Simulation summary

TaNb4Ge3 (space group I4/mcm); PET-OMAD-S (machine-learned potential); incompressibility 176 GPa
LaZnIn (space group C2/m); GGA-PBEsol; incompressibility 58 GPa
hexagonal Rb<sub>2</sub>NaAs (space group P6<sub>3</sub>/mmc); GGA-PBEsol; incompressibility 15 GPa
cubic AuBiAs (space group P2<sub>1</sub>3); PET-MAD-S 1.6 (machine-learned potential); incompressibility 76 GPa
tetragonal Ir<sub>4</sub>Pt<sub>5</sub> (space group I4/mmm); MACE-MPA-0 (machine-learned potential); incompressibility 299 GPa
monoclinic ordered Ta<sub>0.5</sub>Nb<sub>0.5</sub>P (space group C2); GGA-PBEsol; incompressibility 211 GPa
Cu2CdSiO4 (space group Pmn21); SevenNet-0 (machine-learned potential); incompressibility 97 GPa
LaIrZn (space group Pnma); GGA-PBEsol; incompressibility 108 GPa
Ru2CoNi2Al5 (space group P4/mmm); GGA-PBEsol; incompressibility 191 GPa
MgGa2SeSTe2 (space group P1); r²SCAN; incompressibility 35 GPa
Zr4NbPd3 (space group P4/mmm); PET-MAD-S 1.6 (machine-learned potential); incompressibility 112 GPa
monoclinic BiSb<sub>3</sub>S<sub>6</sub> (space group P2<sub>1</sub>/m); PET-OMat-S (machine-learned potential); incompressibility 22 GPa
tetragonal Y<sub>2</sub>ZrSb<sub>3</sub> (space group I4/mmm); MACE-MPA-0 (machine-learned potential); incompressibility 66 GPa
monoclinic MgFeF<sub>4</sub> (space group C2/c); PET-OMat-S (machine-learned potential); incompressibility 81 GPa
orthorhombic YTaN<sub>2</sub>O (space group Pmc2<sub>1</sub>); SevenNet-l3i5 (machine-learned potential); incompressibility 156 GPa
Ru4RhNi (space group P3m1); PET-OMat-S (machine-learned potential); incompressibility 268 GPa
tetragonal LaRhGa<sub>4</sub>SiGe (space group P4mm); PET-OMat-S (machine-learned potential); incompressibility 81 GPa
orthorhombic HgS (space group Cmc2<sub>1</sub>); SOGGA; incompressibility 62 GPa; vs measured: HgS (cinnabar, P3121): bulk modulus = 19.4 GPa (diamond-anvil powder XRD)
tetragonal Zr<sub>2</sub>NbSb (space group P4/mmm); PET-OMat-S (machine-learned potential); incompressibility 115 GPa
tetragonal Ti<sub>2</sub>In (space group I4/mmm); PET-OMat-S (machine-learned potential); incompressibility 103 GPa
tetragonal Ti<sub>4</sub>TaRu<sub>5</sub> (space group P4/mmm); GGA-PBEsol; incompressibility 241 GPa
orthorhombic Ta<sub>6</sub>CuPd<sub>3</sub> (space group Amm2); EAM (force field); incompressibility 159 GPa
orthorhombic Mg<sub>3</sub>PdAl (space group Pmmn); PET-MAD-S 1.6 (machine-learned potential); incompressibility 64 GPa
trigonal Ba<sub>2</sub>Zn<sub>2</sub>O<sub>2</sub>SeTe (space group P3m1); GGA-PBEsol; incompressibility 52 GPa